DFT results

| Crystal | System | Functional | Remark | Result |
|---|---|---|---|---|
| CCHC adsorbed on Ir(211) precovered with 5.5 O per nm² | 1.09 nm² cell | rev-vdW-DF2 | this method missed its lab check on clean surfaces | formation energy relative to CH₄(g) and H₂(g) 3.89 eV; adsorption energy relative to that on the clean surface (positive = destabilized) 0.67 eV |
| Ga vacancy near the interface of SiO₂ on the polar faces of Al₀.₂₅Ga₀.₇₅N | 3.2 Å into the Al0.25Ga0.75N from interface 1, the metal face, (0001), of Al0.25Ga0.75N against SiO2, at a site bonded to 4 N, Fermi level at the VBM of Al0.25Ga0.75N, against α-Ga | HSE06 | one site in one model; a hybrid's energy for a metal is a doubtful reference; not checked against measurements | defect formation energy in charge state 0 7.68 eV; defect formation energy in charge state -1 9.24 eV; defect formation energy in charge state -2 11.27 eV |
| interstitial O near the interface of amorphous Al2O3 on amorphous SiO2 | 3.4 Å into the amorphous Al2O3 from interface 1, bonded to 1 O + 1 Si at charge +1, bonded to 2 Si at charge -2, Fermi level at the VBM of amorphous Al2O3, against O2 molecules | r²SCAN | one site in one model; includes a wider rearrangement of the stack; the defect moves or rebonds away from this site; not converged with the cell's size; an unsure charge correction; not checked against measurements | defect formation energy in charge state -2 2.10 eV |
| near-interface indium vacancy in the Al₂O₃/As-terminated In₀.₅Ga₀.₅As(001) stack | 5.4 Å into the In0.5Ga0.5As from interface 2, the lower As-terminated (001) face of In0.5Ga0.5As against Al2O3, at a site bonded to 4 As, Fermi level at the VBM of In0.5Ga0.5As, against tetragonal In | HSE06 | one site in one model; the defect moves or rebonds away from this site; a hybrid's energy for a metal is a doubtful reference; not checked against measurements | defect formation energy in charge state +3 2.45 eV; defect formation energy in charge state +2 2.49 eV; defect formation energy in charge state +1 2.44 eV |
| cyclo[C(CH₂CH₃)(SiI)CHCHCHCH] adsorbate on Ni/Si-terminated NiSi(010), Miller indices for b < a < c | - | RPBE//rev-vdW-DF2 | the same calculation in rev-vdW-DF2 missed its lab check; some starts fell apart, so it may be short-lived | formation energy referenced to gas-phase CH₄, SiH₄, HI and H₂ 6.69 eV |
| single F-for-O substitution in an amorphous oxide with cation composition In:Ga:Zn = 2:2:1 | site: O, original bonds: In 2.10/2.11/2.16/2.65 Å, Fermi level: CBM, reference states: ½F₂ and ½O₂ | HISS | a learned potential made the glass; not checked against measurements; one site in one model | formation energy in charge state +1 -0.50 eV |
| adsorbed CCHCHC on silicon-terminated MoSi₂(101̄1) (hexagonal polymorph) | - | r2SCAN+rVV10//rev-vdW-DF2 | the same calculation in rev-vdW-DF2 missed its lab check | formation energy relative to CH₄(g) and H₂(g) 5.45 eV |
| CH₃C(CH)CHC(CH₂)CH₃* on O-precovered Ru(101̄5), 13.3 O nm⁻² | cell cross-section 1.35 nm^2 | optB88-vdW//rev-vdW-DF2 | the same calculation in rev-vdW-DF2 missed its lab check on clean surfaces; the layer rearranges into a higher form than its reference, and a lower one may exist; the search may have missed a lower arrangement of the layer | formation energy relative to CH₄(g) and H₂(g) 6.66 eV; adsorption energy relative to that on the clean surface (positive = destabilized) 2.32 eV |
| vacant Ga site near the interface of pseudomorphic In₀.₅Ga₀.₅As on InP(001) | 5.2 Å into the In0.5Ga0.5As from interface 1, at a site bonded to 4 As, Fermi level at the VBM of In0.5Ga0.5As, against α-Ga | r²SCAN | one site in one model; not checked against measurements | defect formation energy in charge state -2 3.70 eV; defect formation energy in charge state -3 4.09 eV |
| H* on Ni-terminated delta-Ni₂Si(100), axes b < a < c, pre-covered by 1.9 Cl*/nm² | cell cross-section 1.05 nm^2 | RPBE//rev-vdW-DF2 | the same calculation in rev-vdW-DF2 missed its lab check on clean surfaces | formation energy referenced to gas-phase H₂ -0.07 eV; adsorption energy relative to that on the clean surface (positive = destabilized) 0.11 eV |
| O vacancy near the interface of HfO2/SiO2 on Si(001) (model 2) | 2.8 Å into the amorphous SiO2 from interface 3, the second interface of SiO2 with HfO2, at a site bonded to 2 Si, Fermi level at the VBM of Si, against O2 molecules | HISS | one site in one model; not checked against measurements | defect formation energy in charge state 0 5.96 eV |
| hydrogen interstitial close to the amorphous Al₂O₃/amorphous Si₃N₄ interface | 1.1 Å inside a-Si₃N₄ from interface 2, coordinated by 1 O (q = +1) or by 1 Al and 1 Si (q = -1), EF = EV of a-Si₃N₄, H₂ molecule reference | HISS | one site in one model; not checked against measurements | defect formation energy in charge state 0 1.68 eV; defect formation energy in charge state -1 3.13 eV |